Calculated properties

Crystal & Symmetry & System & Functional & Average volume per atom [Å³/atom] \\
\hline
SSb$_2$Te$_2$ & R3m, No. 160 & under 6 GPa & PET-OMat-S+D3(BJ) (machine-learned potential) & 25.8 \\